Calculated properties

Compound  Case  Functional  Remark  Result
gas-phase reaction PH2(NHtBu) → PH2 + NHtBu  -  PBE0-D3(BJ)  not checked against measurements  bond dissociation enthalpy at 298 K 292.4 kJ/mol; reaction entropy at 298 K and 1 bar 174 J/(mol K)
gas-phase reaction Hf(NMe2)3(hfac) → Hf(NMe2)3 + hfac  hfac: hexafluoroacetylacetonato  PBE0-D3(BJ)  not checked against measurements  bond dissociation enthalpy at 298 K 536.7 kJ/mol; reaction entropy at 298 K and 1 bar 231 J/(mol K)
the gas-phase reaction AlHI2 → AlHI + I  -  r²SCAN-D4//PBE0-D3(BJ)  not checked against measurements  bond dissociation enthalpy at 298 K 326.3 kJ/mol
gas-phase reaction ZrCl3(NMe2) → ZrCl2(NMe2) + Cl  -  CCSD(T)//PBE0-D3(BJ)  not checked against measurements  bond dissociation enthalpy at 298 K 481.4 kJ/mol
gas-phase reaction Cr(Me-amd)3 → Cr(Me-amd)2 + Me-amd  Me-amd: N,N'-dimethylacetamidinato  r²SCAN-D4//PBE0-D3(BJ)  not checked against measurements  bond dissociation enthalpy at 298 K 290.5 kJ/mol
gas-phase reaction CoCp(CO)(N2) → CoCp(CO) + N2  -  PBE0-D3(BJ)  this method missed its lab check; a ground state's spin is unsure  bond dissociation enthalpy at 298 K 26.5 kJ/mol; reaction entropy at 298 K and 1 bar 160 J/(mol K)
gas-phase reaction Rh(hfac)(chd) → Rh(chd) + hfac  chd: 1,3-cyclohexadiene, hfac: hexafluoroacetylacetonato  PBE0-D3(BJ)  not checked against measurements; a structure keeps a stray imaginary mode  bond dissociation enthalpy at 298 K 476.6 kJ/mol; reaction entropy at 298 K and 1 bar 232 J/(mol K)
gas-phase reaction SnCpCl3 → SnCpCl2 + Cl  -  r²SCAN-D4//PBE0-D3(BJ)  -  bond dissociation enthalpy at 298 K 337.8 kJ/mol
gas-phase reaction MoF5(OMe) → MoF5 + OMe  -  CCSD(T)//PBE0-D3(BJ)  not checked against measurements  bond dissociation enthalpy at 298 K 268.8 kJ/mol
the gas-phase reaction BMe(OH)2 → BMe(OH) + OH  -  ωB97M-V//PBE0-D3(BJ)  not checked against measurements  bond dissociation enthalpy at 298 K 619.6 kJ/mol; Gibbs energy of reaction at 298 K and 1 bar 571 kJ/mol; Gibbs energy of reaction at 500 K and 1 bar 538 kJ/mol; Gibbs energy of reaction at 700 K and 1 bar 505 kJ/mol
the gas-phase reaction InCl(NH2)2 → In(NH2)2 + Cl  -  ωB97M(2)//PBE0-D3(BJ)  not checked against measurements  bond dissociation enthalpy at 298 K 396.3 kJ/mol
gas-phase reaction InH2(NCO) → InH2 + NCO  -  ωB97M-V//PBE0-D3(BJ)  not checked against measurements  bond dissociation enthalpy at 298 K 395.2 kJ/mol; Gibbs energy of reaction at 298 K and 1 bar 352 kJ/mol; Gibbs energy of reaction at 500 K and 1 bar 322 kJ/mol; Gibbs energy of reaction at 700 K and 1 bar 292 kJ/mol
gas-phase reaction Ni(C5Me5)2 → Ni(C5Me5) + C5Me5  -  ωB97M-V//PBE0-D3(BJ)  not checked against measurements; a ground state's spin is unsure  bond dissociation enthalpy at 298 K 350.1 kJ/mol; Gibbs energy of reaction at 298 K and 1 bar 281 kJ/mol; Gibbs energy of reaction at 500 K and 1 bar 232 kJ/mol; Gibbs energy of reaction at 700 K and 1 bar 183 kJ/mol
gas-phase reaction SeCl(hmds) → SeCl + hmds  hmds: bis(trimethylsilyl)amido  ωB97M-V//PBE0-D3(BJ)  not checked against measurements  bond dissociation enthalpy at 298 K 276.1 kJ/mol; Gibbs energy of reaction at 298 K and 1 bar 220 kJ/mol; Gibbs energy of reaction at 500 K and 1 bar 181 kJ/mol; Gibbs energy of reaction at 700 K and 1 bar 142 kJ/mol
the gas-phase reaction Si(OH) → Si + OH  -  ωB97M(2)//PBE0-D3(BJ)  not checked against measurements  bond dissociation enthalpy at 298 K 491.2 kJ/mol
gas-phase reaction As(NEt2)3 → As(NEt2)2 + NEt2  -  CCSD(T)//PBE0-D3(BJ)  not checked against measurements  bond dissociation enthalpy at 298 K 237.5 kJ/mol
gas-phase reaction Cu(hfac)(py) → Cu(hfac) + pyridine  hfac: hexafluoroacetylacetonato, py: pyridine  CCSD(T)//PBE0-D3(BJ)  -  bond dissociation enthalpy at 298 K 161.6 kJ/mol
gas-phase reaction HfCl → Hf + Cl  -  ωB97M-V//PBE0-D3(BJ)  not checked against measurements; spin-orbit coupling is treated only roughly  bond dissociation enthalpy at 298 K 470.3 kJ/mol; Gibbs energy of reaction at 298 K and 1 bar 442 kJ/mol; Gibbs energy of reaction at 500 K and 1 bar 422 kJ/mol; Gibbs energy of reaction at 700 K and 1 bar 402 kJ/mol
gas-phase reaction Co(allyl)(CO)3 → Co(allyl)(CO)2 + CO  -  ωB97M-V//PBE0-D3(BJ)  this method missed its lab check  bond dissociation enthalpy at 298 K 85.2 kJ/mol; Gibbs energy of reaction at 298 K and 1 bar 39 kJ/mol; Gibbs energy of reaction at 500 K and 1 bar 7 kJ/mol; Gibbs energy of reaction at 700 K and 1 bar -25 kJ/mol
the gas-phase reaction CoCp(C2H4)(CO) → CoCp(CO) + C2H4  -  ωB97M-V//PBE0-D3(BJ) in PySCF  this method missed its lab check; unsure, as CCSD(T) disagrees  bond dissociation enthalpy at 298 K 74.9 kJ/mol
the gas-phase reaction PtBr → Pt + Br  -  r²SCAN-D4//PBE0-D3(BJ)  not checked against measurements; spin-orbit coupling is treated only roughly; a ground state's spin is unsure; the program warned about an electronic state  bond dissociation enthalpy at 298 K 281.6 kJ/mol
gas-phase reaction InMe3(SMe2) → InMe3 + Me2S  -  PBE0-D3(BJ)  this method missed its lab check  bond dissociation enthalpy at 298 K 55.3 kJ/mol; reaction entropy at 298 K and 1 bar 149 J/(mol K)
gas-phase reaction Hf(MeCp)2Me(OMe) → Hf(MeCp)2(OMe) + Me  -  ωB97M(2)//PBE0-D3(BJ)  not checked against measurements  bond dissociation enthalpy at 298 K 280.6 kJ/mol
gas-phase reaction Zr(NEt2)(OMe)3 → Zr(OMe)3 + NEt2  -  ωB97M(2)//PBE0-D3(BJ)  not checked against measurements  bond dissociation enthalpy at 298 K 354.5 kJ/mol
the gas-phase reaction YCl3(NCMe) → YCl3 + MeCN  NCMe: acetonitrile  ωB97M(2)//PBE0-D3(BJ)  not checked against measurements  bond dissociation enthalpy at 298 K 129.4 kJ/mol
gas-phase reaction SiMe3(OiPr) → SiMe2(OiPr) + Me  -  r²SCAN-D4//PBE0-D3(BJ)  -  bond dissociation enthalpy at 298 K 359.6 kJ/mol
the gas-phase reaction NbO(NMe2)3 → NbO(NMe2)2 + NMe2  -  ωB97M-V//PBE0-D3(BJ)  not checked against measurements  bond dissociation enthalpy at 298 K 344.6 kJ/mol; Gibbs energy of reaction at 298 K and 1 bar 287 kJ/mol; Gibbs energy of reaction at 500 K and 1 bar 247 kJ/mol; Gibbs energy of reaction at 700 K and 1 bar 208 kJ/mol
gas-phase reaction CrCl2 → CrCl + Cl  -  CCSD(T)//PBE0-D3(BJ)  a large T1 diagnostic  bond dissociation enthalpy at 298 K 386.5 kJ/mol
gas-phase reaction BH2(CF3) → BH2 + CF3  -  CCSD(T)//PBE0-D3(BJ)  not checked against measurements  bond dissociation enthalpy at 298 K 428.9 kJ/mol
gas-phase reaction HfH4 → HfH3 + H  -  ωB97M-V//PBE0-D3(BJ)  not checked against measurements  bond dissociation enthalpy at 298 K 333.1 kJ/mol; Gibbs energy of reaction at 298 K and 1 bar 296 kJ/mol; Gibbs energy of reaction at 500 K and 1 bar 270 kJ/mol; Gibbs energy of reaction at 700 K and 1 bar 244 kJ/mol
gas-phase reaction AlH2(OEt) → AlH2 + OEt  -  CCSD(T)//PBE0-D3(BJ)  not checked against measurements  bond dissociation enthalpy at 298 K 489.1 kJ/mol
the gas-phase reaction ZnCl(hfac) → ZnCl + hfac  hfac: hexafluoroacetylacetonato  CCSD(T)//PBE0-D3(BJ)  not checked against measurements  bond dissociation enthalpy at 298 K 432.5 kJ/mol